A neutral Si-site vacancy in NbHf₂SiC₄ (Pmc2₁) (32-atom supercell, referenced to the pure elements) was studied in DFT-LDA (remark: doubtful: it includes the strain energy of another functional's geometry), where its defect formation energy equals 4.1 eV.